- Fe (space group I4/mmm), neutral H interstitial, 32-atom cell, from the pure elements: PET-OMat-S (machine-learned potential) (remark: doubtful) E_f 0.17 eV
- HfPtGe2 (space group Pmn2_1, No. 31), (1 0 0) face, 3.8 Å film: AM05 (remark: doubtful: it includes the strain energy of another functional's geometry) surface energy 1.43 J m-2